Calculated properties

HgCd3Zn4Te8 (R3m) (sheared by +3.6% between the [0001] and [1-100] axes) was studied in r²SCAN, where its hole mass (harmonic mean over directions) equals 0.204 m_e, its energy relative to the unstrained cell equals 2.171 meV/atom and its shear stress equals 0.601 GPa.